First-principles data

With r2SCAN, we obtain for a free-standing 1.72 nm thick (111) film of ZrN (Fm-3m) (13 atomic layers, both faces Zr-terminated, 300 K, current along [10-1], by projection on atomic spheres) (remark: magnetic here, unlike the bulk, perhaps spuriously; functionals differ widely on its moments) a share of the ballistic conductance (layer 1 from the top, Zr) of 15.7 %, a share of the ballistic conductance (layer 2 from the top, N) of 2.0 %, a share of the ballistic conductance (layer 3 from the top, Zr) of 7.5 %, a share of the ballistic conductance (layer 4 from the top, N) of 2.4 %, a share of the ballistic conductance (layer 5 from the top, Zr) of 14.2 % and a share of the ballistic conductance (layer 6 from the top, N) of 3.0 %.